First-principles data

[r2SCAN+rVV10] Bi2Nb3Te5 (I-43m), temperature: 300: lattice thermal conductivity in its best direction at 300 K by the Boltzmann equation in r2SCAN = 7.04 W/(m K), mean lattice thermal conductivity with one isotope of each element at 300 K by the Boltzmann equation in r2SCAN = 7.31 W/(m K), share of the heat-carrying phonons' scattering that is by four-phonon collisions at 300 K by the Boltzmann equation in r2SCAN = 1.5 %, free path beyond which half of the heat is carried at 300 K by the Boltzmann equation in r2SCAN = 115.6 nm, lattice thermal conductivity along a at 300 K by the Boltzmann equation in r2SCAN = 7.04 W/(m K), lattice thermal conductivity along b at 300 K by the Boltzmann equation in r2SCAN = 7.04 W/(m K)
[a learned potential, harmonic, on a structure that the potential relaxed and DFT didn't] Na3C6S (Pmmm, No. 47): lowest optical phonon at Γ (negative if imaginary) by a learned potential = -18 cm⁻¹, highest phonon at Γ without the LO shift by a learned potential = 1490 cm⁻¹, lowest phonon among the waves that double the cell (negative if imaginary) by a learned potential = -47 cm⁻¹, most imaginary phonon (negative, or 0 if there is none) by a learned potential = -47 cm⁻¹, top of the phonon spectrum by a learned potential = 1501 cm⁻¹
[DFT (r2SCAN)] famatinite Cu3SbS4 (I-42m), (102) surface: work function = 5.38 eV
[DFT (r2SCAN)] S (P3221, No. 154): distance of the first peak above the first inflection = 0.5 eV
[DFT (r2SCAN)] intermetallic ScCu3Al2 (P-3m1, No. 164): shear modulus = 54 GPa, Young's modulus = 139 GPa
[DFT (r2SCAN)] Si2ON2 (Cmc21, No. 36): mean linear thermal expansion at 300 K in the full quasi-harmonic approximation by r2SCAN = 1.1 10⁻⁶/K, share of the positive part of the expansion at 300 K that modes with a negative Grüneisen parameter cancel, by r2SCAN = 35 %; vs experiment: linear thermal expansion coefficient 4.3 10⁻⁶/K (ceramic, 298 to 1273 K)
[r2SCAN+rVV10] ordered In0.5Al0.5Te (I-42d, No. 122), (101) slab: surface energy = 0.31 J/m²
[DD-r2SCANH with spin-orbit coupling] ordered Hf0.5Zr0.5S3 (Pm, No. 6): theoretical band gap = 2.26 eV
[r2SCAN+U] FeB2P3O12 (C2, No. 5): density = 3.13 g/cm³, energy above competing phases = 41 meV/atom
[DFT (r2SCAN)] Ti6Sb2N (P-3m1): spin polarisation of the current, negative for the minority spin = 0.00 %, lowest plasma frequency of any direction = 2.41 eV, highest plasma frequency of any direction = 2.53 eV, resistivity times mean free path = 16.8 10⁻¹⁶ Ω m², resistivity times mean free path, along the best axis = 16.8 10⁻¹⁶ Ω m², resistivity times mean free path, along the worst axis = 16.8 10⁻¹⁶ Ω m²
[DFT (r2SCAN)] Tl2CdSiTe4 (I-42m, No. 121), (110) slab (remark: may be polar): surface energy = 0.45 J/m²
[DFT (PBEsol)] hafnium tin oxide HfSnO4 (Cmmm, No. 65): formation energy = -2.61 eV per atom
[hybrid DFT (HSE06)] Te2O5 (P21212, No. 18): theoretical band gap = 3.22 eV
[hybrid DFT (HSE06)] Li2GeSe3 (Imm2): theoretical band gap = 1.53 eV
[DFT (r2SCAN)] Mo (Im-3m): formation energy = 0.00 eV per atom
[DFT (r2SCAN)] terbium boride TbB12 (Fm-3m, No. 225): volume = 8.1 Å³ per atom
[HSE06+D3] sodium magnesium silicide Na2MgSi (P63/mmc, No. 194): theoretical band gap = 0.32 eV
[DFT (r2SCAN)] ordered Sn0.5Si0.5O2 (I41/amd, No. 141): shear modulus = 98 GPa, Young's modulus = 256 GPa
[r2SCANh] Te2Se (P2/c, No. 13): formation energy = 0.02 eV per atom
[r2SCAN+U] ordered K0.5Na0.5MoO2 (C2/m, No. 12): magnetic moment = 0.00 μB per atom
[DFT (PBEsol)] chromium cobalt beryllium boride Cr3CoBe3B2 (P-62m, No. 189), (20-21) slab: surface energy = 3.30 J/m²
[hybrid DFT (HSE06)] sodium gallium tin phosphide NaGaSnP2 (R3m, No. 160): theoretical band gap = 1.18 eV
[DFT (r2SCAN)] magnesium gold oxide MgAu2O4 (P21/c, No. 14): bulk modulus = 111 GPa
[DFT (r2SCAN)] 4H-Ag (P63/mmc): magnetic moment = 0.00 μB per atom